First-principles data

Calculations on an isolated slab with 6 metal-atom layers built from bulk P42/nmc Hf₀.₅Zr₀.₅O₂ in the (101) orientation (hkl in the 3.6 × 3.6 × 5.2 Å setting, alternating-plane Hf/Zr ordering, unpassivated, 2 Ga-substituted Hf sites and 1 O vacancy per 45 Å² cell, dopants in the second cation layer) with one-shot HSE06 on r2SCAN+rVV10 orbitals and geometries (remark: the same calculation in r2SCAN+rVV10 missed its lab check; the doped film is only metastable; the doped film is only metastable with the dopants in the middle) yield a Ga segregation energy relative to the film center, negative when favorable of -0.381 eV per Ga.